Simulation summary

Compound; Space group; Theory; Average DOS within approximately ±0.4 eV of the Fermi level [states/eV per atom]
Ir4PbGe3; Pm; r2SCAN meta-GGA; 0.403